NiCu in P-6m2, (11-20) surface, 7.4 Å film by DFT-PBEsol → density of states within about 0.2 eV of the Fermi level 1.035 states/eV per atom, spin polarisation near the Fermi level -59.46 %, largest spin moment on one atom 0.536 μB
Nb2W5 (001) surface in #12, 10.5 Å film by DFT-r2SCAN → density of states within about 0.2 eV of the Fermi level 0.764 states/eV per atom